Computed values

| compound | case | method | Wiberg bond order of the Zn–O bond to the ligand | lowest Zn–OH2 Wiberg bond index | largest Zn–water Wiberg bond order |
|---|---|---|---|---|---|
| aqueous [Zn(H2PO2)(H2O)5]⁺ | octahedral, singlet, ligand bound by 1 O; ligand, in any protonation state: hypophosphite | ωB97M-V/SMD//B3LYP-D4 with no outer waters | 0.15 | 0.10 | 0.12 |